DFT results

Task: estimate the PBEsol result for TiRu₄Ge₃ (#139).
Answer: volume per atom 14 Å3/atom

Q: What does rev-vdW-DF2 give for As₂S₂Se (#160) (+1% isotropic strain within the (0001) plane)?
A: The volume per atom is 21 Å3/atom.